DFT results

Formula  Symmetry  Functional  ΔE_f [eV/atom]
Zn2Nb  #139  rev-vdW-DF2  -0.09
Co2CsP2  #139  DFT-PBEsol  -0.65